r2SCAN+rVV10 gives cubic RuLaSrBaO6 (space group No. 216) (remark: not the ground state) a largest spin moment on one atom of 1.814 μB.
PBE+U predicts that triclinic CrBi2CoO6 (space group No. 2) has a largest spin moment on one atom of 3.040 μB.